Simulation summary

Compound, System, Theory, Remark, Result
amorphous Si3N4 with 4.3 NH2 and 4.3 NH per nm², "reaction [C5H7O2]* + HfCp2Me2 → Me* + [C5H7O2]Hf(C5H5)2Me (HfCp2Me2 = bis(cyclopentadienyl)dimethylhafnium) at a full inhibitor layer of acetylacetone (enol) (bound by Hacac + NH2* → C5H7O2* + NH3; 3.4 per nm²), less one molecule per cell,, 1.16 nm² cell", optB88-vdW//r2SCAN+rVV10, "not checked against measurements; from a constrained structure, not a true saddle; its edge-sharing tetrahedra may be unusually reactive; one patch of a glass that a learned potential made; the slab has a lower form", "ETS − E(separated reactants) 3.31 eV; ETS − EIS, with the adsorbed state as initial state (IS) 4.34 eV"
non-crystalline SiO2 with 4.1 surface OH groups per square nanometer, "reaction O-H* + MoCl5 → O-MoCl4* + HCl at a full inhibitor layer of 2,2,6,6-tetramethyl-3,5-heptanedione (enol) (bound by Hthd + OH* → C11H19O2* + H2O; 1.4 per nm²), less one molecule per cell,, lateral cell area: 1.45 nm²", r2SCAN+rVV10, "not checked against measurements; from a constrained structure, not a true saddle; one patch of a glass that a learned potential made; the products lie above the transition state; the slab has a lower form", "ETS − E(separated reactants) -0.75 eV; transition-state destabilization by the inhibitor (positive if raised), inhibited minus uninhibited surface at their respective best sites -0.34 eV"
non-crystalline Al2O3 with 7.2 surface OH groups per square nanometer, "reaction O-H* + MoCl5 → O-MoCl4* + HCl at a full inhibitor layer of (dimethylamino)trimethylsilane (bound by SiMe3(NMe2) + H* → SiC3H9* + C2H7N; 2.7 per nm²), less one molecule per cell,, lateral cell area: 1.11 nm²", r2SCAN+rVV10, not checked against measurements; one patch of a glass that a learned potential made; the slab has a lower form, "ETS − E(separated reactants) -1.29 eV; ETS − EIS, with the adsorbed state as initial state (IS) 0.15 eV; transition-state destabilization by the inhibitor (positive if raised), inhibited minus uninhibited surface at their respective best sites 0.02 eV; ΔE, separated reactants → adsorbed products -1.89 eV; reaction energy from the separated reactants to the separated products -1.45 eV"
clean Cu(111) surface, "reaction Hf(NEtMe)4 → C12H31HfN4* + H* (by C-H scission; Hf(NEtMe)4 = tetrakis(ethylmethylamido)hafnium) at a full inhibitor layer of pyridine (bound by pyridine → C5H4N* + ½ H2; 4.7 per nm²), lateral cell area: 1.48 nm²", r2SCAN+rVV10, "not checked against measurements; a higher saddle may lie on the way; the inhibitors move aside, over an unknown barrier", "ETS − E(separated reactants) 1.94 eV; ETS − EIS, with the adsorbed state as initial state (IS) 2.67 eV; transition-state destabilization by the inhibitor (positive if raised), inhibited minus uninhibited surface at their respective best sites 3.26 eV"
clean Mo(110) surface, "reaction [C4H9S]* + Ru(EtCp)2 → EtCp* + [C4H9S]Ru(EtCp) (Ru(EtCp)2 = bis(ethylcyclopentadienyl)ruthenium) at a full inhibitor layer of butanethiol (bound by BuSH → C4H9S* + ½ H2; 5.9 per nm²), less one molecule per cell,, lateral cell area: 1.54 nm²", rev-vdW-DF2//r2SCAN+rVV10, "not checked against measurements; a structure isn't fully relaxed; from a constrained structure, not a true saddle", "ETS − E(separated reactants) 4.71 eV; ETS − EIS, with the adsorbed state as initial state (IS) 5.32 eV"
Ta2O5 in the amorphous state, "reaction Ta-O + H2 → Ta-H + H-O of one molecule with one Ta-O bond, 3-bond average, typical sites", r2SCAN on r2SCAN+rVV10 geometries, "barely checked against measurements; a learned potential made the glass; probably about 0.2 eV too low, to judge by coupled cluster on molecules; the search is unsure in glasses with a metal; reducing the cations instead may be far more favourable; at some sites the attacked bond doesn't fully break; the search may have missed a lower form; at some sites a higher saddle may lie on the way", saddle-point energy (isolated molecule + pristine glass taken as zero) 2.02 eV
bare Ru(0001), "reaction Hf(NMe2)4 → C8H23HfN4* + H* (by C-H scission; Hf(NMe2)4 = tetrakis(dimethylamido)hafnium) at a full inhibitor layer of hexafluoroacetylacetone (enol) (bound by Hhfac → C5HO2F6* + ½ H2; 2.5 per nm²), 1.57 nm² cell", rev-vdW-DF2//r2SCAN+rVV10, "not checked against measurements; the inhibitors move aside, over an unknown barrier", "ETS − E(separated reactants) 0.18 eV; ETS − EIS, with the adsorbed state as initial state (IS) 0.91 eV; transition-state destabilization by the inhibitor (positive if raised), inhibited minus uninhibited surface at their respective best sites 3.02 eV"
clean TiN(100), "reaction Ru(EtCp)2 → C14H17Ru* + H* (by C-H scission, on the surface's metal atoms; Ru(EtCp)2 = bis(ethylcyclopentadienyl)ruthenium) at a full inhibitor layer of benzotriazole (bound by benzotriazole → C6H4N3* + ½ H2; 5.0 per nm²), lateral cell area: 1.78 nm²", rev-vdW-DF2//r2SCAN+rVV10, "not checked against measurements; from a constrained structure, not a true saddle", "ETS − E(separated reactants) 4.63 eV; ETS − EIS, with the adsorbed state as initial state (IS) 5.26 eV; transition-state destabilization by the inhibitor (positive if raised), inhibited minus uninhibited surface at their respective best sites 4.14 eV"
clean W(110) surface, "reaction Hf(NMe2)4 → C8H23HfN4* + H* (by C-H scission; Hf(NMe2)4 = tetrakis(dimethylamido)hafnium) at a full inhibitor layer of 3-hexyne (bound by hexyne → C6H9* + ½ H2; 3.4 per nm²), less one molecule per cell,, lateral cell area: 1.48 nm²", r2SCAN+rVV10, not checked against measurements, "ETS − E(separated reactants) -0.18 eV; ETS − EIS, with the adsorbed state as initial state (IS) 0.71 eV; transition-state destabilization by the inhibitor (positive if raised), inhibited minus uninhibited surface at their respective best sites 3.44 eV; ΔE, separated reactants → adsorbed products -0.93 eV"
amorphous SiOCN with 11% H (modelled as Si40O40N18C10H14), "reaction Si-O + HF → Si-F + H-O of one molecule with one Si-O bond, at one 1.62 Å bond picked as typical, with the attacked Si bonded to 3 O and 1 N, and the leaving O to 2 Si at an angle of 120° to the bond", PBE0-D3(BJ) on r2SCAN+rVV10 geometries, "barely checked against measurements; the glass is a bond-switching model; probably about 0.2 eV too low, to judge by coupled cluster on molecules; the attacked bond doesn't fully break; a higher saddle may lie on the way", saddle-point energy (isolated molecule + pristine glass taken as zero) 1.19 eV; Ea (from the molecule's lowest state next to the bond) 1.62 eV
"amorphous WO3 with an OH density of 4.1 nm⁻², as a model of native W oxide", "reaction [C2H3O2]* + Ru(EtCp)2 → EtCp* + [C2H3O2]Ru(EtCp) (Ru(EtCp)2 = bis(ethylcyclopentadienyl)ruthenium) at a full inhibitor layer of acetic acid (bound by AcOH + OH* → C2H3O2* + H2O; 3.4 per nm²), less one molecule per cell,, lateral cell area: 1.46 nm²", optB88-vdW//r2SCAN+rVV10, "not checked against measurements; a higher saddle may lie on the way; an inhibitor lifts off the surface, over an unknown barrier; from a constrained structure, not a true saddle; may be too low, as electrons probably enter the slab's coarsely sampled conduction band; one patch of a glass that a learned potential made", ETS − E(separated reactants) 1.08 eV
"monoclinic ZrO2(-111), hydroxylated (4.5 bridging OH per nm²)", "reaction MoO2Br2 → MoO2Br* + Br*, lateral cell area: 1.33 nm²", optB88-vdW//r2SCAN+rVV10, "r2SCAN+rVV10 missed its lab check on barriers; an approximate top, which may be no true saddle; an unconfirmed saddle", ETS − E(separated reactants) -2.32 eV
CaMgSi2O6 in the amorphous state, "reaction Si-O + H2O → Si-OH + H-O of one molecule with one Si-O bond, single 1.7 Å bond picked for low TS energy, attacked Si 5-fold coordinated by O, leaving O 2-fold coordinated by Si, bond angle at that O 126°", r2SCAN on r2SCAN+rVV10 geometries, "barely checked against measurements; a learned potential made the glass; other bonds change too; probably about 0.2 eV too low, to judge by coupled cluster on molecules; the search is unsure in glasses with a metal", saddle-point energy (isolated molecule + pristine glass taken as zero) -0.02 eV
"Si(100)-(2×1), with one H on each dimer atom", "reaction Si-H* + Ru(EtCp)(dmpd) → Si-Ru(dmpd)* + EtCpH (with further changes of bonds; Ru(EtCp)(dmpd) = (2,4-dimethylpentadienyl)(ethylcyclopentadienyl)ruthenium), 1.18 nm² cell", optB88-vdW//r2SCAN+rVV10, r2SCAN+rVV10 missed its lab check on barriers; a lower path may exist; the saddle covers only part of the step, ETS − E(separated reactants) 0.70 eV
amorphous HfO2 with 6.7 OH per nm², "reaction [C4H9S]* + Hf(NEtMe)4 → NEtMe* + [C4H9S]Hf(NEtMe)3 (Hf(NEtMe)4 = tetrakis(ethylmethylamido)hafnium) at a full inhibitor layer of butanethiol (bound by BuSH + OH* → C4H9S* + H2O; 3.3 per nm²), 1.19 nm² cell", optB88-vdW//r2SCAN+rVV10, "not checked against measurements; from a constrained structure, not a true saddle; one patch of a glass that a learned potential made", "ETS − E(separated reactants) -0.08 eV; ETS − EIS, with the adsorbed state as initial state (IS) 1.10 eV"
BPSG with an atomic ratio B:P:Si = 3:2:14 (modeled as Si28B6P4O75), "reaction P-O + H2O → P-OH + H-O of one molecule with one P-O bond, local environment of one typical 1.57 Å bond: 4 O around the attacked P, 1 P and 1 Si around the departing O, with a 127° bond angle at the latter", PBE0-D3(BJ) on r2SCAN+rVV10 geometries, "barely checked against measurements; the glass is a bond-switching model; other bonds change too; probably about 0.2 eV too low, to judge by coupled cluster on molecules; the highest of 3 saddles; the H passes by way of another atom; a higher saddle may lie on the way", saddle-point energy (isolated molecule + pristine glass taken as zero) 1.38 eV